DFT results

We ran DFT (PBE) on Cu (copper) and found that its mean density of states in a window of roughly ±0.4 eV centred on EF is 0.281 states/eV per atom.

When an As dopant on a Sb site (AsSb) in La2Sb (I4/mmm) (1 of 10 replaced) is calculated with r2SCAN meta-GGA, the mean density of states in a window of roughly ±0.4 eV centred on EF is 1.084 states/eV per atom.

We ran r2SCAN meta-GGA on Nb6BiSb (Pm-3) and found that its mean density of states in a window of roughly ±0.4 eV centred on EF is 0.595 states/eV per atom.

When B substituting for N in Zr2CN (Pmmm) (under +3% of biaxial strain in the (100) plane ({110} on the underlying cubic axes), 1 in 8) is calculated with DFT (PBE), the mean density of states in a window of roughly ±0.4 eV centred on EF is 0.230 states/eV per atom.

When Ga substituting for Ge (next to 1 Mo, 5 Si and 4 W) in WMoGe2Si2 (P4mm) (12.5% Ga) is calculated with DFT (PBE), the mean density of states in a window of roughly ±0.4 eV centred on EF is 0.208 states/eV per atom.

We ran r2SCAN meta-GGA on Se (elemental selenium) (Pm-3m) and found that its mean density of states in a window of roughly ±0.4 eV centred on EF is 0.488 states/eV per atom.

When a neutral vacancy on the Rh sublattice (VRh) in RhLi (P-6m2) (36-atom supercell) is calculated with DFT-LDA (remark: doubtful), the mean density of states in a window of roughly ±0.4 eV centred on EF is 0.685 states/eV per atom.

We ran optB88-vdW on a neutral Ir vacancy in WRuIr2O8 (Cmmm) (24-atom cell) and found that its mean density of states in a window of roughly ±0.4 eV centred on EF is 0.384 states/eV per atom.

When permingeatite (Cu3SbSe4) is calculated with r2SCAN meta-GGA, the mean density of states in a window of roughly ±0.4 eV centred on EF is 0.339 states/eV per atom.

When a neutral vacancy on the Ti sublattice (VTi) (site 2 of 2) in ordered Ti2In0.5Al0.5C (P-6m2) (32-atom supercell) is calculated with DFT (PBEsol), the mean density of states in a window of roughly ±0.4 eV centred on EF is 0.532 states/eV per atom.

We ran rev-vdW-DF2 on TaMo3S8 (P-6m2) and found that its mean density of states in a window of roughly ±0.4 eV centred on EF is 0.189 states/eV per atom.

When HgV6Ge (Pm-3) is calculated with DFT (PBEsol) (remark: doubtful), the mean density of states in a window of roughly ±0.4 eV centred on EF is 1.363 states/eV per atom and the spin polarization near EF is -2.70 %.

We ran PBE+D3(BJ) on a Br dopant on a S site (BrS) (next to 3 W) in WNbS4 (P-6m2) (1 of 16 replaced) and found that its mean density of states in a window of roughly ±0.4 eV centred on EF is 0.358 states/eV per atom.

We ran DFT (PBEsol) on Cd substituting for Cu in LiYCu4 (F-43m) (1 in 16) and found that its mean density of states in a window of roughly ±0.4 eV centred on EF is 0.495 states/eV per atom.

When GaAlNAs (Pmm2) is calculated with r2SCAN meta-GGA (remark: doubtful: the average over energy may be far from the value at the Fermi level itself, and can even change the other way), the mean density of states in a window of roughly ±0.4 eV centred on EF is 0.081 states/eV per atom.

We ran DFT (PBEsol) on Ga substituting for Si in TaSiAs (P4/nmm) (1 in 8) and found that its mean density of states in a window of roughly ±0.4 eV centred on EF is 0.241 states/eV per atom.

We ran optB88-vdW on Cu4KSe3 (P4/mmm) and found that its mean density of states in a window of roughly ±0.4 eV centred on EF is 0.481 states/eV per atom.

When TaZr2Si9C12 (P31m) is calculated with DFT (PBEsol) (remark: doubtful), the mean density of states in a window of roughly ±0.4 eV centred on EF is 0.173 states/eV per atom.

When PtRhO4 (Cmmm) is calculated with DFT (PBEsol), the mean density of states in a window of roughly ±0.4 eV centred on EF is 0.558 states/eV per atom.

We ran DFT (PBEsol) on a neutral vacancy on the Ga sublattice (VGa) (site 2 of 2) in Ga2CdLi (P2/m) (24-atom supercell) (remark: doubtful: the k-mesh, or the interpolation on it, may be too coarse) and found that its mean density of states in a window of roughly ±0.4 eV centred on EF is 0.328 states/eV per atom.

We ran DFT (PBE) on a vanadium dopant on a Nb site in AlNbTiC (P-3m1) (12.5% V-doped) and found that its mean density of states in a window of roughly ±0.4 eV centred on EF is 0.356 states/eV per atom.

When a Ti dopant on a Ta site (TiTa) in Mo2WTa (Cmm2) (25% Ti-doped) is calculated with r2SCAN meta-GGA, the mean density of states in a window of roughly ±0.4 eV centred on EF is 0.551 states/eV per atom.

We ran DFT-LDA on Ge (germanium) and found that its mean density of states in a window of roughly ±0.4 eV centred on EF is 0.031 states/eV per atom.

When a neutral vacancy on the Zr sublattice (VZr) in TaZrC2 (P4/mmm) (32-atom supercell) is calculated with DFT (PBEsol), the mean density of states in a window of roughly ±0.4 eV centred on EF is 0.271 states/eV per atom.

When a Sb dopant on a Se site (SbSe) (next to 3 Nb) in WNbSe4 (P-6m2) (1 of 16 replaced) is calculated with PBE+D3(BJ), the mean density of states in a window of roughly ±0.4 eV centred on EF is 0.382 states/eV per atom.

We ran DFT-LDA on Co2AlGa (P4/mmm) and found that its mean density of states in a window of roughly ±0.4 eV centred on EF is 0.480 states/eV per atom and its mixing enthalpy with respect to Pm-3m CoGa and Pm-3m CoAl is -4.069 meV atom⁻¹.

We ran r2SCAN meta-GGA on TaWCo6 (P-6m2) and found that its mean density of states in a window of roughly ±0.4 eV centred on EF is 0.809 states/eV per atom.

When Bi2Se (P-3m1) is calculated with revTPSS (remark: doubtful), the mean density of states in a window of roughly ±0.4 eV centred on EF is 0.539 states/eV per atom.

We ran DFT (PBEsol) on a neutral vacancy on the Nb sublattice (VNb) (6-fold site) in NbTa2N3 (P3) (36-atom supercell) and found that its mean density of states in a window of roughly ±0.4 eV centred on EF is 0.201 states/eV per atom.

When neutral Y on the Au site (YAu) in SnAuY (P6_3mc) (36-atom supercell) is calculated with r2SCAN meta-GGA, the mean density of states in a window of roughly ±0.4 eV centred on EF is 0.282 states/eV per atom.

When VTiO4 (Pmn2_1) is calculated with r2SCAN meta-GGA, the mean density of states in a window of roughly ±0.4 eV centred on EF is 0.282 states/eV per atom, the spin polarization near EF is 99.88 % and the highest spin moment of any atom is 0.861 Bohr magnetons.

When a two-dimensional crystal of WTaSe4 is calculated with r2SCAN meta-GGA, the mean density of states in a window of roughly ±0.4 eV centred on EF is 0.424 states/eV per atom.